Calculated properties

Within PBE+D3(BJ), Ga$_5$Al$_3$Se$_8$ (P3m1, no. 156) is found to have an atomic volume of 24.5 Å³ per atom.